Task: estimate the DFT-LDA result for a neutral missing Si atom (V_Si) in ordered MoSi₀.₅Ge₁.₅ in Cm (36-atom simulation cell).
Answer: density of states within about 0.4 eV of the Fermi energy 0.385 states/eV per atom

Q: What does r²SCAN give for A15 V3Ir in Pm-3n?
A: The density of states within about 0.4 eV of the Fermi energy is 0.726 states/eV per atom.